First-principles data

formula	case	theory	remark	Al 2p3/2 core-level shift with respect to the substrate line [eV]
bare (110) face of NiAl	surface Al atom (bonded to 6 Ni and 4 Al, and to F of the adsorbate; 0.1 Å above the adsorbate-free surface's top heavy atom; one of 2 alike) beside reacted XeF2 (split into Xe (with no bond to the surface) and 2 × F (on Al)), 1.08 nm⁻² coverage	RPBE ΔSCF on r2SCAN+rVV10 geometries	its lab check passed, but had no case like this; other products may be lower	0.49